At the r2SCAN level, Ni12Sn3As (P4/mmm) shows an electrons per atom (filled shells, Ni 3d) of 8.9, a band centre from the Fermi level (filled shells, Ni 3d) of -1.91 eV, an electrons per atom (filled shells, Sn 5s) of 1.5, a band centre from the Fermi level (filled shells, Sn 5s) of -8.68 eV, an electrons per atom (filled shells, Sn 5p) of 2.9 and a band centre from the Fermi level (filled shells, Sn 5p) of -4.69 eV.
At the r2SCAN level, Mg4Pd15Cu (P4/mmm) shows an electrons per atom (filled shells, Pd 4d) of 9.4, a band centre from the Fermi level (filled shells, Pd 4d) of -2.59 eV, an electrons per atom (filled shells, Cu 3d) of 9.8 and a band centre from the Fermi level (filled shells, Cu 3d) of -2.17 eV.
According to r²SCAN+rVV10, Tl3In2GaI6 (C2/m) has an electrons per atom (filled shells, Ga 4s) of 2.0, a band centre from the valence band top (filled shells, Ga 4s) of -3.94 eV, an electrons per atom (filled shells, Ga 4p) of 1.0, an electrons per atom (filled shells, I 5p) of 5.2 and a band centre from the valence band top (filled shells, I 5p) of -2.44 eV.
At the r²SCAN+rVV10 level, Pb2I3Br (P63mc) shows an electrons per atom (filled shells, Pb 6s) of 2.0, a band centre from the valence band top (filled shells, Pb 6s) of -6.81 eV, an electrons per atom (filled shells, Pb 6p) of 1.5, an electrons per atom (filled shells, I 5p) of 5.3, a band centre from the valence band top (filled shells, I 5p) of -1.45 eV and an electrons per atom (filled shells, Br 4p) of 5.4.